Calculated properties

Compound, Space group, Theory, Absorptive part of the interband relative permittivity at 3 eV, Absorptive part of the interband relative permittivity at 5 eV
AlGa₃Ni₉Mn₃, "Pm-3m, no. 221", r2SCAN, 10, 7.3